Simulation summary

* Pd4SnSb3 in Imm2: r²SCAN density 9.24 g/cm³, energy above competing phases -3 meV/atom, cohesive energy 3.87 eV/atom, states at Fermi level 0.36 per eV per atom
* LiSc3S4 in R-3m: r²SCAN density 3.15 g/cm³, energy above competing phases 24 meV/atom, cohesive energy 5.24 eV/atom, states at Fermi level 0.39 per eV per atom
* Y₁₇FeMo₆O₃₆ (yttrium iron molybdenum oxide) in P1: r2SCAN+U formation energy -3.36 eV/atom
* Ir₂Si₃S₃ in R3̄: r2SCAN+rVV10 computed band gap 1.28 eV